Calculated properties

| formula | space group | case | functional | remark | result |
|---|---|---|---|---|---|
| N on O's site in amorphous In-Ga-Zn oxide (In:Ga:Zn = 1:1:2) | - | at an O site originally bonded to Ga at 1.86 Å, Ga at 1.88 Å, Zn at 1.99 Å, Fermi level at the conduction band minimum, against ½N2 and ½O2 | HSE06 (relaxed in HSE06) | a learned potential made the glass; not checked against measurements, and a related check on crystals missed; one site in one model | formation energy (charge 0) 4.48 eV; formation energy (charge -1) 3.67 eV |
| a-Si3N4 with 4.3 NH2/nm² and 4.3 NH/nm² | - | reaction [C5H7O2]* + Hf(MeCp)2Me(OMe) → Me* + [C5H7O2]Hf(MeCp)2(OMe) (Hf(MeCp)2Me(OMe) = methoxo(methyl)bis(methylcyclopentadienyl)hafnium) at a full inhibitor layer of acetylacetone (enol) (bound by Hacac + NH2* → C5H7O2* + NH3; 3.4 per nm²), less one molecule per cell,, 1.16 nm² supercell, gas pressure 10 Pa | transition-state theory on rev-vdW-DF2//r2SCAN+rVV10 | not checked against measurements; a higher saddle may lie on the way; an unconfirmed saddle; its edge-sharing tetrahedra may be unusually reactive; one patch of a glass that a learned potential made; the slab has a lower form; with estimated vibrations | log10 of the net rate per site in s⁻¹, ignoring competing reactions (150 °C) -37.1; log10 of the net rate per site in s⁻¹, ignoring competing reactions (250 °C) -31.0; log10 of the net rate per site in s⁻¹, ignoring competing reactions (350 °C) -26.8 |
| amorphous phase of In-Ga-Zn-O with 1:1:4 cation stoichiometry | - | In atom (neighbours O at 2.09, 2.13, 2.13, 2.14 and 2.18 Å; nearest metal Zn at 3.02 Å; 2.79 Å from the defect) at interstitial H (charge 0; as H on metal; nearest metals Zn at 1.7 Å, In at 2.0 Å, Zn at 2.7 Å, In at 2.8 Å and Zn at 3.2 Å) | LAK on r2SCAN geometries | a learned potential made the glass; the structure isn't a minimum in HSE06; this form is never the stable one in HSE06 | net s spin on the atom (in its PAW sphere) -0.002 electrons; net p spin on the atom (in its PAW sphere) -0.002 electrons; net d spin on the atom (in its PAW sphere) 0.000 electrons |
| TiSi2 | Fddd, No. 70 | O bound to the Ti vacancy, nearest neighbors of O: 2 Si | r2SCAN | - | shortest O-Si distance 1.72 Å; distance of O from the nearest ideal Ti site (a vacated one) 1.46 Å |
| amorphous phase of Si4O5N2 | - | one Ar atom | r2SCAN+rVV10 | not checked against measurements; a learned potential made the glass | barrier to permeation (highest point of the easiest path through the glass, relative to the free gas, median over 5 cells) 2.15 eV; barrier to permeation with zero-point energy (highest point of the easiest path through the glass, relative to the free gas, median over 5 cells) 2.18 eV; barrier to diffusion (highest point of the easiest path through the glass, relative to the lowest site, median over 5 cells) 2.42 eV; barrier to diffusion with zero-point energy (highest point of the easiest path through the glass, relative to the lowest site, median over 5 cells) 2.44 eV |
| Al8Mo3 | C2/m, No. 12 | hop of a host Al atom into an adjacent Al vacancy, Al(4i, NN Al at 2.68 Å) → Al(4i, NN Al at 2.68 Å), jump distance 2.68 Å, fractional displacement (-0.05, -0.5, 0.18), cell angle β = 101° | RPBE | not checked against measurements | energy barrier 0.26 eV; energy barrier of the reverse jump 0.72 eV |
| LiMgAuSn | F-43m | r2SCAN structure | PBEsol + Boltzmann transport with a constant mean free path | the same calculation in r2SCAN missed its lab check; the lattice has imaginary phonons at 295 K in one or more functionals | apparent carrier density from the size of the mean Hall coefficient at 295 K 3.80 ×10²² cm⁻³; Hall mobility at 295 K per nm of mean free path 0.647 cm²/(V s) |
| MoOCl4 adsorbed on Mo(110), with half a layer of O in threefold hollows (2×1) | - | coverage 0.89 per nm², intact | r2SCAN+rVV10 | partly dissociated, with a bond stretched by over 18%; at best metastable, as a reacted form is lower in r2SCAN+rVV10 | net Bader charge on the adsorbate -1.13 e; work function change on adsorption 0.80 eV; magnitude of the adsorbate's Hirshfeld spin moment 1.86 μB |